DFT results

According to PET-OMat-S (machine-learned potential), KAgCl3 [C2/c, no. 15] (remark: doubtful: it relaxed to a cell whose proportions differ from the given one's by over 8%; without LO-TO splitting) has a highest optical phonon frequency at Γ of 298 cm-1. At the SevenNet-0 (machine-learned potential) level, Pd3AgCu2Au2 [R3m, no. 160] (remark: without LO-TO splitting) shows a highest optical phonon frequency at Γ of 161 cm-1. At the PET-OMat-S (machine-learned potential) level, MnFe5Tl4 [P4/mmm, no. 123] (remark: doubtful: it relaxed to a cell whose proportions differ from the given one's by over 8%; without LO-TO splitting) shows a highest optical phonon frequency at Γ of 258 cm-1. At the MACE-MPA-0 (machine-learned potential) level, TiV2MoO6 [R3, no. 146] (remark: doubtful: it relaxed to a cell whose proportions differ from the given one's by over 8%; without LO-TO splitting) shows a highest optical phonon frequency at Γ of 634 cm-1. At the SevenNet-l3i5 (machine-learned potential) level, Au3Sn4 [R-3m, no. 166] (remark: without LO-TO splitting) shows a highest optical phonon frequency at Γ of 121 cm-1. According to r2SCAN+D3(BJ), C4H4GaI3N2 [P-1, no. 2] (remark: without LO-TO splitting) has a highest optical phonon frequency at Γ of 3196 cm-1. At the HSE06+D3(BJ) level, C5H5ClIAs [P21/m, no. 11] (external pressure of 2 GPa) (remark: without LO-TO splitting) shows a highest optical phonon frequency at Γ of 3234 cm-1. According to SevenNet-0 (machine-learned potential), CsNa2As [R3m] (remark: without LO-TO splitting) has a highest optical phonon frequency at Γ of 201 cm-1.